Calculated properties

crystal & case & functional & shortest bond length between an Sb atom of the adsorbate and an Cu atom of the surface [Å] \\
\hline
SbEt3 adsorbed on bare Cu(111) & coverage 0.67 per nm², intact & rev-vdW-DF2 & 2.79 \\